Simulation summary

## Pbcn V2C(110) on Fm-3m Ag(110)
r2SCAN+rVV10 results
separation work: 3.48 J/m^2
smallest cross-interface atomic separation: 2.67 Å
work function difference (V$_2$C minus Ag): -0.485 eV